Calculated properties

Y3ScIn2N6 [Pmmm], +3% biaxial strain in the (001) plane
functional: hybrid DFT (HSE06)
theoretical energy gap: 1.06 eV

In2GaAlO6 [R3], at 2 GPa
functional: PBE+D3
theoretical energy gap: 1.98 eV